Simulation summary

When the point defect Al_Ni in Ni (nickel) is calculated with RPBE, the solute local moment is -0.1 μB and the defect-induced magnetic moment change ΔM is -2.3 μB.
When the point defect Cu_Co in hcp cobalt metal is calculated with RPBE, the solute local moment is 0.1 μB and the defect-induced magnetic moment change ΔM is -1.6 μB.